Calculated properties

GGA-PBEsol run on monoclinic Tl2MoO2S2 [C2/c] finished: me* = 1.45 m_e
r²SCAN run on chalcopyrite CuBSe2 [I-42d], +3% uniaxial strain along [110], other dimensions held finished: εs = 10.2
GGA-PBEsol run on tetragonal Cs2HgSe2 [I4/mmm] finished: formation enthalpy = -0.86 eV atom⁻¹
optB88-vdW run on orthorhombic La2Ni8SiGe [Immm] finished: DOS within ~0.4 eV of EF = 0.636 states/eV per atom
GGA-PBEsol run on orthorhombic sodium peroxide [Immm] finished: transverse acoustic velocity vT in polycrystalline form = 3.235 km s⁻¹, θD from elastic constants = 454.7 K
PET-OMat-S (machine-learned potential) run on tetragonal HfPdCu [P4/nmm] finished: formation enthalpy = -0.53 eV atom⁻¹
DFT-LDA run on W2Mo2SiGe7 [I4mm] (remark: doubtful: it includes the strain energy of another functional's geometry) finished: formation enthalpy = -0.17 eV atom⁻¹
r²SCAN run on monoclinic In5GaAs2Sb4 [C2], biaxial ε∥ = +4.5%, (001) plane finished: mean atomic volume = 33.5 Å3/atom
WC run on SrSnF6 [P312], +3.6% shear strain between [11-20] and [1-100] finished: calculated band-gap energy = 5.16 eV
PET-MAD-S 1.6 (machine-learned potential) run on HfGe [Pnma] finished: formation enthalpy = -0.68 eV atom⁻¹
DFT-LDA run on orthorhombic Mg2Zn2STe3 [Pmm2], +3% uniaxial strain parallel to [100] finished: calculated minimum direct band gap = 1.162 eV
OFR2 run on hexagonal BaPt3Ga2 [P6/mmm] finished: formation enthalpy = -0.86 eV atom⁻¹